Computed values

Task: estimate the PBEsol result for CrGa (space group P2_13) (remark: not the ground state; doubtful).
Answer: electronic DOS in a window of about ±0.2 eV centered on the Fermi energy 1.037 states/eV per atom